zinc blende InSb, (110) surface plane, 14.1 Å slab | DFT-LDA | calculated band-gap energy: 0.3 eV; vs measured: bulk InSb (F-43m): band gap = 0.17 eV (298 K)